DFT results

Crystal, Case, Method, Remark, Mo 3d5/2 core-level binding energy relative to EF (calibrated against one experimental peak) [eV], Mo 3d5/2 CLS relative to the substrate component [eV]
bare Mo(110), "surface Mo atom (bonded to H and 10 Mo, and to C and Mo of the adsorbate; 0.1 Å above the adsorbate-free surface's top heavy atom; one of 2 alike) beside reacted Mo(C6H6)2 (split into C12H11Mo (on Mo) and H (on Mo)), coverage 0.89 per nm²", PBEsol ΔSCF on r2SCAN+rVV10 geometries, "its lab check passed, but had no case like this; other products may be lower", 227.78, -0.11